Task: estimate the AM05 result for FeSnSi (I4/mmm) (remark: doubtful: it includes the strain energy of another functional's geometry).
Answer: energy relative to the composition-weighted average of FeSi2 and FeSn2 in their P4/mmm forms 53.84 meV/atom